First-principles data

| crystal | space group | system | method | mean atomic volume [Å³ per atom] |
|---|---|---|---|---|
| GaP3Sb2 | R3 | - | PET-OMat-S (machine-learned potential) | 25.9 |
| Al5As2BiP2 | R3m | -1.5% equibiaxial strain in (0001) | r²SCAN | 23.0 |